| compound | symmetry | case | functional | V/N [Å³/atom] |
|---|---|---|---|---|
| La3SnN2 | I4/mmm | at 1 GPa | AM05 | 24 |